Computed values

oxygen vacancy near the SiO2/Si(110) interface, 2.6 Å into the amorphous SiO2 from interface 1, total charge 0, reaction: Si-Si + a free H atom → Si• + H-Si, or a bridge of H | HSE06 + transition-state theory with a kT/h prefactor (remark: one path at one site in one model; not checked against measurements) | log10 of the zero-point-corrected forward rate per second (at 125 °C): -6.7 | log10 of the zero-point-corrected forward rate per second (at 400 °C): 1.6 | log10 of the zero-point-corrected reverse rate per second (at 125 °C): -18.9 | log10 of the zero-point-corrected reverse rate per second (at 400 °C): -5.7